1. Ag2Te2S (space group C2/m): r²SCAN+rVV10 σ_abs/V for a small spherical nanoparticle in water at λ = 400–700 nm 13 μm²/μm³, σ_abs/V for a small spherical nanoparticle in water at λ = 700–1350 nm 17 μm²/μm³
2. YRhSi (space group Pnma): r²SCAN σ_abs/V for a small spherical nanoparticle in water at λ = 400–700 nm 15 μm²/μm³, σ_abs/V for a small spherical nanoparticle in water at λ = 700–1350 nm 6.7 μm²/μm³
3. PdCuSb2 (space group P-3m1): r²SCAN σ_abs/V for a small spherical nanoparticle in water at λ = 400–700 nm 17 μm²/μm³, σ_abs/V for a small spherical nanoparticle in water at λ = 700–1350 nm 2.6 μm²/μm³
4. Zn3Pd2La2 (space group C2/m): r²SCAN σ_abs/V for a small spherical nanoparticle in water at λ = 400–700 nm 21 μm²/μm³, σ_abs/V for a small spherical nanoparticle in water at λ = 700–1350 nm 4.8 μm²/μm³
5. In5PtIrLa (space group Imm2): r²SCAN σ_abs/V for a small spherical nanoparticle in water at λ = 400–700 nm 15 μm²/μm³, σ_abs/V for a small spherical nanoparticle in water at λ = 700–1350 nm 4.9 μm²/μm³
6. AlIr2Mg2 (space group Immm): r²SCAN σ_abs/V for a small spherical nanoparticle in water at λ = 400–700 nm 19 μm²/μm³, σ_abs/V for a small spherical nanoparticle in water at λ = 700–1350 nm 5.5 μm²/μm³
7. SnY3Te2 (space group Immm): r²SCAN+rVV10 σ_abs/V for a small spherical nanoparticle in water at λ = 400–700 nm 15 μm²/μm³, σ_abs/V for a small spherical nanoparticle in water at λ = 700–1350 nm 9.3 μm²/μm³
8. Pd8MgTe2 (space group C2/m): r²SCAN σ_abs/V for a small spherical nanoparticle in water at λ = 400–700 nm 17 μm²/μm³, σ_abs/V for a small spherical nanoparticle in water at λ = 700–1350 nm 4.6 μm²/μm³
9. ZrAgB (space group R3m): r²SCAN σ_abs/V for a small spherical nanoparticle in water at λ = 400–700 nm 21 μm²/μm³, σ_abs/V for a small spherical nanoparticle in water at λ = 700–1350 nm 3.6 μm²/μm³
10. Zr2GeSb (space group R-3m): r²SCAN σ_abs/V for a small spherical nanoparticle in water at λ = 400–700 nm 12 μm²/μm³, σ_abs/V for a small spherical nanoparticle in water at λ = 700–1350 nm 5.6 μm²/μm³
11. Au4Ag3Pt (space group Immm): r²SCAN σ_abs/V for a small spherical nanoparticle in water at λ = 400–700 nm 29 μm²/μm³, σ_abs/V for a small spherical nanoparticle in water at λ = 700–1350 nm 3.1 μm²/μm³
12. AlNi2Y6 (space group Immm): r²SCAN σ_abs/V for a small spherical nanoparticle in water at λ = 400–700 nm 19 μm²/μm³, σ_abs/V for a small spherical nanoparticle in water at λ = 700–1350 nm 5.3 μm²/μm³
13. GaZr2Ge3 (space group Amm2): r²SCAN σ_abs/V for a small spherical nanoparticle in water at λ = 400–700 nm 9.4 μm²/μm³, σ_abs/V for a small spherical nanoparticle in water at λ = 700–1350 nm 4.5 μm²/μm³
14. Mo3W4Nb (space group Pmmm): r²SCAN σ_abs/V for a small spherical nanoparticle in water at λ = 400–700 nm 10 μm²/μm³, σ_abs/V for a small spherical nanoparticle in water at λ = 700–1350 nm 4.3 μm²/μm³
15. Ti3Fe2Cu (space group P4/mmm): r²SCAN σ_abs/V for a small spherical nanoparticle in water at λ = 400–700 nm 12 μm²/μm³, σ_abs/V for a small spherical nanoparticle in water at λ = 700–1350 nm 5.7 μm²/μm³
16. PtMn2BiO8 (space group Cmmm): r²SCAN+U σ_abs/V for a small spherical nanoparticle in water at λ = 400–700 nm 9.4 μm²/μm³, σ_abs/V for a small spherical nanoparticle in water at λ = 700–1350 nm 6.6 μm²/μm³
17. ordered BaAu2In0.5Ga1.5 (space group P-4m2): r²SCAN σ_abs/V for a small spherical nanoparticle in water at λ = 400–700 nm 23 μm²/μm³, σ_abs/V for a small spherical nanoparticle in water at λ = 700–1350 nm 4.8 μm²/μm³
18. La3Al2 (space group Immm): r²SCAN σ_abs/V for a small spherical nanoparticle in water at λ = 400–700 nm 16 μm²/μm³, σ_abs/V for a small spherical nanoparticle in water at λ = 700–1350 nm 4.5 μm²/μm³
19. Zr5GeBi3 (space group P63/mcm): r²SCAN σ_abs/V for a small spherical nanoparticle in water at λ = 400–700 nm 14 μm²/μm³, σ_abs/V for a small spherical nanoparticle in water at λ = 700–1350 nm 4.5 μm²/μm³
20. La2Ni4In5 (space group Fmmm): r²SCAN σ_abs/V for a small spherical nanoparticle in water at λ = 400–700 nm 17 μm²/μm³, σ_abs/V for a small spherical nanoparticle in water at λ = 700–1350 nm 6.0 μm²/μm³
21. ordered Sn0.5Ge0.5 (space group P63mc): r²SCAN σ_abs/V for a small spherical nanoparticle in water at λ = 400–700 nm 5.3 μm²/μm³, σ_abs/V for a small spherical nanoparticle in water at λ = 700–1350 nm 1.4 μm²/μm³
22. Ca2Rh4GaGe3 (space group P-4m2): r²SCAN σ_abs/V for a small spherical nanoparticle in water at λ = 400–700 nm 23 μm²/μm³, σ_abs/V for a small spherical nanoparticle in water at λ = 700–1350 nm 5.2 μm²/μm³
23. LaIrPd2Al4 (space group R-3m): r²SCAN σ_abs/V for a small spherical nanoparticle in water at λ = 400–700 nm 22 μm²/μm³, σ_abs/V for a small spherical nanoparticle in water at λ = 700–1350 nm 6.3 μm²/μm³
24. Y6As3TeS2 (space group C2/m): r²SCAN σ_abs/V for a small spherical nanoparticle in water at λ = 400–700 nm 8.6 μm²/μm³, σ_abs/V for a small spherical nanoparticle in water at λ = 700–1350 nm 26 μm²/μm³
25. Ga2CoFe (space group I4/mmm): r²SCAN σ_abs/V for a small spherical nanoparticle in water at λ = 400–700 nm 14 μm²/μm³, σ_abs/V for a small spherical nanoparticle in water at λ = 700–1350 nm 4.0 μm²/μm³
26. BaYPd10 (space group Pmmm): r²SCAN σ_abs/V for a small spherical nanoparticle in water at λ = 400–700 nm 18 μm²/μm³, σ_abs/V for a small spherical nanoparticle in water at λ = 700–1350 nm 4.9 μm²/μm³
27. Zn3Ni2Ba (space group Cmcm): r²SCAN σ_abs/V for a small spherical nanoparticle in water at λ = 400–700 nm 23 μm²/μm³, σ_abs/V for a small spherical nanoparticle in water at λ = 700–1350 nm 5.1 μm²/μm³
28. ZnZr2 (space group Cmcm): r²SCAN σ_abs/V for a small spherical nanoparticle in water at λ = 400–700 nm 15 μm²/μm³, σ_abs/V for a small spherical nanoparticle in water at λ = 700–1350 nm 4.7 μm²/μm³
29. TcReTa6 (space group I4/mmm): r²SCAN σ_abs/V for a small spherical nanoparticle in water at λ = 400–700 nm 12 μm²/μm³, σ_abs/V for a small spherical nanoparticle in water at λ = 700–1350 nm 5.3 μm²/μm³
30. Al2Cu2Pd2TiMg (space group P-4m2): r²SCAN σ_abs/V for a small spherical nanoparticle in water at λ = 400–700 nm 13 μm²/μm³, σ_abs/V for a small spherical nanoparticle in water at λ = 700–1350 nm 6.6 μm²/μm³
31. AgRaO2 (space group P4/mmm): r²SCAN σ_abs/V for a small spherical nanoparticle in water at λ = 400–700 nm 23 μm²/μm³, σ_abs/V for a small spherical nanoparticle in water at λ = 700–1350 nm 18 μm²/μm³
32. Hf4C2PS (space group P-6m2): r²SCAN σ_abs/V for a small spherical nanoparticle in water at λ = 400–700 nm 16 μm²/μm³, σ_abs/V for a small spherical nanoparticle in water at λ = 700–1350 nm 5.4 μm²/μm³